HSE06 run on HgIn4Sb4S (R3m), +2% uniaxial strain along [1-100], other dimensions held finished: computed min. direct gap = 0.151 eV, E_strain = 2.234 meV/atom, stress along the uniaxial loading direction (positive for tension) = 1.060 GPa